a single V adatom on graphene / r2SCAN+rVV10 / minimum adatom–C distance at the TS of the lowest-barrier hop 2.28 Å / transition-state height above the clean surface's topmost atom, for the lowest-barrier hop 2.14 Å / Bader partial charge at the lowest-barrier hop's transition state 0.56 e / abs(m_s) of the adatom from Hirshfeld partitioning, saddle point of the lowest-barrier hop 4.03 Bohr magnetons